Crystal  Case  Method  Remark  Result
TS1 for cleavage of the Si–N bond of Si(NH2)2(OH)–NHSiH3 (silicon nitride cluster model) by aqueous H3PO4  4 further explicit waters, etchant at 1 mol/L, associative path; at this point: Si-O forms  ωB97M-V/SMD//B3LYP-D4  the vibrations don't confirm a saddle  Si-N Wiberg bond order (bond to the leaving group) 0.80; intrinsic atomic orbital partial charge on the central silicon atom 1.81 e; IAO charge on the leaving N -1.20 e; Wiberg index for the partially formed Si-O bond 0.07
an O vacancy near the interface of SiO2 on the polar faces of Al0.25Ga0.75N  1.1 Å into the amorphous SiO2 from interface 2, the N face, (000-1), of Al0.25Ga0.75N against SiO2, total charge 0, reaction: Si-Si + a free H atom → Si• + H-Si, or a bridge of H  r2SCAN + transition-state theory with a kT/h prefactor  one path at one site in one model; not checked against measurements  log10 of the ZPE-corrected forward rate constant in s⁻¹ at 125 °C 6.8; log10 of the ZPE-corrected forward rate constant in s⁻¹ at 400 °C 9.5; log10 of the ZPE-corrected reverse rate constant in s⁻¹ at 125 °C -6.3; log10 of the ZPE-corrected reverse rate constant in s⁻¹ at 400 °C 1.8
monoclinic gallia  pair made of Ga-site Al and an O vacancy, on the O site with 3 Ga neighbours at a mean 1.91 Å and the Ga site with 6 O neighbours at a mean 2.00 Å, net spin 0 μB at charge +2 and 1 μB at charge +1, in a metastable form at charge +2  DFT-r2SCAN  one charge is never the lowest (negative U); the pair isn't bound at some charges; one vibration describes it poorly; from an extrapolated curve; such barriers missed their lab check, and real ones can be far lower  electron capture barrier E_b (classical, CCD, initial charge state q = +2) 0.29 eV; electron capture barrier from Marcus theory (initial charge state +2) 0.17 eV
reaction Ru(cymene)(chd)* + O* → Ru(chd)* + cyclo[C(CH(CH3)2)CHCHC(CH3)(O)CHCH]* on Ru(10-15)  chd: 1,3-cyclohexadiene, cymene: p-cymene  harmonic transition-state theory on optB88-vdW//rev-vdW-DF2  the same calculation in rev-vdW-DF2 missed its lab check on barriers; an adsorbate's ring lies on the surface, and has nearly left its metal; the barrier may be far too high, as the path may not begin at the reactant's lowest pose  log10 of the forward rate coefficient in s⁻¹ per surface site at 200 °C, for unit coverages of the reactants -17.3; log10 of the forward rate coefficient in s⁻¹ per surface site at 300 °C, for unit coverages of the reactants -12.0; log10 of the forward rate coefficient in s⁻¹ per surface site at 400 °C, for unit coverages of the reactants -8.3